When As2Ca2Sb (No. 127) is calculated with r²SCAN+rVV10, the Sb 5s orbital occupancy per atom is 1.8, the barycentre of the filled part of the Sb 5s band referenced to the Fermi energy is -8.86 eV, the Sb 5p orbital occupancy per atom is 3.3, the barycentre of the filled part of the Sb 5p band referenced to the Fermi energy is -2.91 eV, the As 4s orbital occupancy per atom is 1.8 and the barycentre of the filled part of the As 4s band referenced to the Fermi energy is -10.17 eV.
When Br4Cl3Nb3Se (No. 156) is calculated with r²SCAN+rVV10, the formation enthalpy is -1.36 eV/atom.
We ran DFT-r2SCAN on InV3O9 (C2/c) and found that its electron effective mass is 4.20 m0.
When As4HfNi2Pt2Zr2 (No. 6) is calculated with DFT-r2SCAN, the formation enthalpy is -0.88 eV/atom.
We ran DFT-r2SCAN on GaSnY2 (No. 38) and found that its NN Ga–Sn separation is 2.78 Å and its NN Y–Ga separation is 3.01 Å.
We ran DFT-r2SCAN on Hf5N6Sc (No. 12) and found that its lightness in the CIE L*a*b* color space is 97, its redness (a*) is -2, its yellowness (b*) is 8 and its metric chroma C*_ab is 8.
We ran r²SCAN+rVV10 on CeCs2S6Sm2 (No. 12) and found that its m_h* (19° from a) is 1.2 m0, its hole effective mass along the b axis is 2.1 m0 and its m_h* (19° from c*) is 5.4 m0.
We ran DFT-r2SCAN on AsAuSc2 (No. 63) and found that its As 4p orbital occupancy per atom is 4.1 and its barycentre of the filled part of the As 4p band referenced to the Fermi energy is -2.84 eV.
We ran DFT-r2SCAN on GaGd3MnS7 (No. 173) and found that its electron effective mass m_n* (density of states) is 7.5 m0, its 300 K effective density of conduction-band states N_C is 5.1e+20 per cm³, its energy distance to the next-lowest conduction band with the same spin orientation is 0.00 eV, its hole effective mass m_p* is 4.8 m0, its hole DOS effective mass is 5.8 m0 and its effective density of states at the valence band edge at 300 K is 3.5e+20 per cm³.
We ran r²SCAN+U on GaLiO4V (No. 12) and found that its theoretical E_g^dir is 1.17 eV.
When Ag2Cu2O3 (I41/amd) is calculated with r²SCAN shifted to the HSE06 gap, the refractive index for 589 nm light polarised normal to the c axis is 2.87 and the n (E ∥ c, λ = 589 nm) is 2.90.
We ran r²SCAN+U on CsF6FeV (No. 74) and found that its NN V–F separation is 1.91 Å, its NN Fe–F separation is 2.00 Å and its NN Cs–F separation is 3.16 Å.
We ran DFT-r2SCAN on Co2GaLa6 (No. 71) and found that its La 5d projected DOS at the Fermi level (states/eV per La atom) is 0.80, its La 4f projected DOS at the Fermi level (states/eV per La atom) is 0.086, its Co 3d projected DOS at the Fermi level (states/eV per Co atom) is 0.57, its Ga 4s projected DOS at the Fermi level (states/eV per Ga atom) is 0.039 and its Ga 4p projected DOS at the Fermi level (states/eV per Ga atom) is 0.62.
When In3Sr4Zn (No. 123) is calculated with DFT-r2SCAN, the absorption cross section per particle volume (C_abs/V) for a small sphere immersed in water, 400 to 700 nm is 31 μm²/μm³ and the absorption cross section per particle volume (C_abs/V) for a small sphere immersed in water, 700 to 1350 nm is 6.9 μm²/μm³.
When HoN4Pm2Tb (No. 10) is calculated with DFT-r2SCAN (remark: 4f levels left out), the E_above_hull is 18 meV/atom and the theoretical density is 8.91 g cm⁻³.
We ran DFT-r2SCAN on BHf4N3 (No. 221) and found that its elastic constant C11 is 526 GPa, its elastic constant C12 is 113 GPa and its elastic constant C44 is 162 GPa.